Simulation summary

When Bi2RuFeO6 in #12 is calculated with LDA (VWN), the net magnetization is 0.5 μB per atom.

We ran PBEsol on Sc12MnCoTe4 in #189 (2 GPa) and found that its cell volume per atom is 20 A^3/atom.

We ran PBE on tetragonal barium metatitanate (+1.6% (100) biaxial strain) (remark: doubtful: it includes the strain energy of another functional's geometry) and found that its energy relative to the unstrained structure is -5.230 meV per atom.

We ran PBE on NaNdS2 in #166 (-1% (0001) biaxial strain) and found that its cell volume per atom is 24 A^3/atom.

When Fe2PtNi in Cmmm is calculated with r2SCAN, the DOS within ~0.2 eV of E_F is 0.623 states/eV per atom, the mean Fermi velocity ⟨v_F⟩ is 4.671 10⁵ m/s, the spin polarization P close to the Fermi level is -55.01 % and the highest spin magnetic moment among all atomic sites is 3.083 μB.

We ran PET-OMat-S (machine-learned potential) on MoPt2-type VPt2 in #71 (-1.2% (100) biaxial strain) and found that its energy relative to the unstrained structure is 5.737 meV per atom and its average in-plane stress (tensile positive) is -5.224 GPa.

We ran PBEsol on TlPbI2Br in #123 and found that its total-energy difference E − E_Pmmm is 32.78 meV per atom and its direction-averaged hole mass m_h (harmonic mean) is 0.102 m_0.

We ran SevenNet-l3i5 (machine-learned potential) on PbSrCuO3 in #44 and found that its cell volume per atom is 15 A^3/atom.

When PbHfTa2Se8 in #8 is calculated with PBE, the E_f is -0.7 eV/atom.

We ran PET-OMat-S (machine-learned potential) on PbSiGe6 in Amm2 (+1.6% uniaxial strain along [010]) and found that its cell volume per atom is 26 A^3/atom.

We ran PBEsol on hcp elemental cadmium in #194 and found that its softest optical mode frequency at q = 0 (negative if unstable) is 36.84 cm^-1.

When KLiMn3O6 in C2 is calculated with PBE+U (remark: doubtful: the run may have ended in a false, metastable or unconverged electronic or spin state), the calculated band gap is 0.6 eV.